DFT results

1. La5CO4 (I4/m): r²SCAN bare Drude plasma energy 4.99 eV, lowest of the three principal unscreened plasma energies 4.86 eV, lowest plasmon energy 12.47 eV, Q_LSP (−ε′/ε″) at 633 nm 0.38, total solar absorptance of an opaque surface 44 %, fraction of daylight transmitted by a 10-nm-thick film 70 %
2. Rh3SnB (I4/mcm): r²SCAN bare Drude plasma energy 2.24 eV, lowest of the three principal unscreened plasma energies 1.70 eV, lowest plasmon energy 15.61 eV, total solar absorptance of an opaque surface 47 %, fraction of daylight transmitted by a 10-nm-thick film 25 %, hyperbolic window width 0.00 eV
3. BaIr2Zn (R3m): r²SCAN bare Drude plasma energy 4.20 eV, lowest of the three principal unscreened plasma energies 1.72 eV, lowest plasmon energy 10.85 eV, total solar absorptance of an opaque surface 51 %, fraction of daylight transmitted by a 10-nm-thick film 35 %, hyperbolic window width 0.29 eV
4. intermetallic YAg7Al5 (Imm2): r²SCAN bare Drude plasma energy 4.05 eV, lowest of the three principal unscreened plasma energies 3.89 eV, lowest plasmon energy 11.61 eV, Q_LSP (−ε′/ε″) at 633 nm 0.24, total solar absorptance of an opaque surface 34 %, fraction of daylight transmitted by a 10-nm-thick film 20 %
5. yttrium magnesium silicide Y2MgSi2 (P4/mbm): r²SCAN bare Drude plasma energy 2.74 eV, lowest of the three principal unscreened plasma energies 2.40 eV, lowest plasmon energy 14.61 eV, total solar absorptance of an opaque surface 53 %, fraction of daylight transmitted by a 10-nm-thick film 22 %, hyperbolic window width 0.00 eV
6. Sr2ZnSbO6 (I4/m): r²SCAN bare Drude plasma energy 2.16 eV, lowest plasmon energy 1.70 eV, spectral width of the transmission window above the plasmon 0.00 eV, total solar absorptance of an opaque surface 74 %, fraction of daylight transmitted by a 10-nm-thick film 95 %, hyperbolic window width 0.00 eV
7. intermetallic Sr3Au4Ga2 (C2/m): r²SCAN bare Drude plasma energy 3.35 eV, lowest of the three principal unscreened plasma energies 2.55 eV, lowest plasmon energy 8.65 eV, Q_LSP (−ε′/ε″) at 633 nm 0.43, total solar absorptance of an opaque surface 39 %, fraction of daylight transmitted by a 10-nm-thick film 36 %
8. Sc6SiAs2S3 (C2/m): r²SCAN bare Drude plasma energy 4.26 eV, lowest of the three principal unscreened plasma energies 4.20 eV, lowest plasmon energy 18.11 eV, total solar absorptance of an opaque surface 59 %, fraction of daylight transmitted by a 10-nm-thick film 41 %, hyperbolic window width 0.00 eV
9. intermetallic AgZn5Ga2 (I4/mmm): r²SCAN bare Drude plasma energy 9.45 eV, lowest of the three principal unscreened plasma energies 8.11 eV, lowest plasmon energy 12.37 eV, Q_LSP (−ε′/ε″) at 633 nm 1.8, total solar absorptance of an opaque surface 14 %, fraction of daylight transmitted by a 10-nm-thick film 13 %
10. strontium platinum germanide SrPt3Ge (Cmcm): r²SCAN bare Drude plasma energy 2.78 eV, lowest of the three principal unscreened plasma energies 2.47 eV, lowest plasmon energy 12.67 eV, Q_LSP (−ε′/ε″) at 633 nm 0.08, total solar absorptance of an opaque surface 43 %, fraction of daylight transmitted by a 10-nm-thick film 25 %
11. intermetallic Ba3Ag2In4 (C2/m): r²SCAN bare Drude plasma energy 2.74 eV, lowest of the three principal unscreened plasma energies 2.13 eV, lowest plasmon energy 9.77 eV, Q_LSP (−ε′/ε″) at 633 nm 0.33, total solar absorptance of an opaque surface 45 %, fraction of daylight transmitted by a 10-nm-thick film 34 %
12. scandium platinum boride Sc2PtB6 (Pbam): r²SCAN bare Drude plasma energy 2.29 eV, lowest of the three principal unscreened plasma energies 2.09 eV, lowest plasmon energy 20.71 eV, total solar absorptance of an opaque surface 49 %, fraction of daylight transmitted by a 10-nm-thick film 30 %, hyperbolic window width 0.00 eV
13. intermetallic La4PdIn (C2/c): r²SCAN bare Drude plasma energy 2.12 eV, lowest of the three principal unscreened plasma energies 1.94 eV, lowest plasmon energy 10.82 eV, Q_LSP (−ε′/ε″) at 633 nm 0.39, total solar absorptance of an opaque surface 36 %, fraction of daylight transmitted by a 10-nm-thick film 25 %
14. CaIrPdGe2 (I-4m2): r²SCAN bare Drude plasma energy 4.25 eV, lowest of the three principal unscreened plasma energies 4.08 eV, lowest plasmon energy 15.20 eV, Q_LSP (−ε′/ε″) at 633 nm 0.28, total solar absorptance of an opaque surface 43 %, fraction of daylight transmitted by a 10-nm-thick film 36 %
15. intermetallic La2MgSn (Fm-3m): r²SCAN bare Drude plasma energy 3.32 eV, lowest plasmon energy 11.36 eV, total solar absorptance of an opaque surface 44 %, fraction of daylight transmitted by a 10-nm-thick film 23 %, average imaginary part of the interband relative permittivity (800–2500 nm) 32
16. Ru2MnSn (Fm-3m): r²SCAN bare Drude plasma energy 3.74 eV, lowest plasmon energy 21.14 eV, total solar absorptance of an opaque surface 47 %, fraction of daylight transmitted by a 10-nm-thick film 22 %, average imaginary part of the interband relative permittivity (800–2500 nm) 24
17. intermetallic Y4IrAl (F-43m): r²SCAN bare Drude plasma energy 1.25 eV, lowest plasmon energy 12.61 eV, total solar absorptance of an opaque surface 43 %, fraction of daylight transmitted by a 10-nm-thick film 23 %, average imaginary part of the interband relative permittivity (800–2500 nm) 42
18. La4As3Se (I4/mmm): r2SCAN+rVV10 bare Drude plasma energy 3.23 eV, lowest of the three principal unscreened plasma energies 3.11 eV, lowest plasmon energy 1.04 eV, spectral width of the transmission window above the plasmon 0.39 eV, total solar absorptance of an opaque surface 66 %, fraction of daylight transmitted by a 10-nm-thick film 49 %
19. intermetallic Ba6Zn5In (Cmmm): r²SCAN bare Drude plasma energy 3.64 eV, lowest of the three principal unscreened plasma energies 3.29 eV, lowest plasmon energy 3.58 eV, spectral width of the transmission window above the plasmon 0.00 eV, Q_LSP (−ε′/ε″) at 633 nm 0.38, total solar absorptance of an opaque surface 35 %
20. iron iridium silicide Fe5IrSi2 (P-4m2): r²SCAN bare Drude plasma energy 4.95 eV, lowest of the three principal unscreened plasma energies 4.74 eV, lowest plasmon energy 21.25 eV, total solar absorptance of an opaque surface 42 %, fraction of daylight transmitted by a 10-nm-thick film 18 %, hyperbolic window width 0.00 eV
21. yttrium magnesium antimonide Y6Mg23Sb (Fm-3m): r²SCAN bare Drude plasma energy 2.47 eV, lowest plasmon energy 11.47 eV, Q_LSP (−ε′/ε″) at 633 nm 0.42, total solar absorptance of an opaque surface 32 %, fraction of daylight transmitted by a 10-nm-thick film 22 %, average imaginary part of the interband relative permittivity (800–2500 nm) 56
22. intermetallic Li2Ag2Al (C2/m): r²SCAN bare Drude plasma energy 7.68 eV, lowest of the three principal unscreened plasma energies 6.38 eV, lowest plasmon energy 9.04 eV, Q_LSP (−ε′/ε″) at 633 nm 2.1, total solar absorptance of an opaque surface 18 %, fraction of daylight transmitted by a 10-nm-thick film 48 %
23. intermetallic GaSn2 (C2/m): r²SCAN bare Drude plasma energy 9.62 eV, lowest of the three principal unscreened plasma energies 9.24 eV, lowest plasmon energy 13.45 eV, Q_LSP (−ε′/ε″) at 633 nm 1.1, total solar absorptance of an opaque surface 15 %, fraction of daylight transmitted by a 10-nm-thick film 10 %
24. DyIr2Si2 (P4/nmm): r²SCAN bare Drude plasma energy 4.17 eV, lowest of the three principal unscreened plasma energies 2.36 eV, lowest plasmon energy 20.41 eV, Q_LSP (−ε′/ε″) at 633 nm 0.06, total solar absorptance of an opaque surface 45 %, fraction of daylight transmitted by a 10-nm-thick film 30 %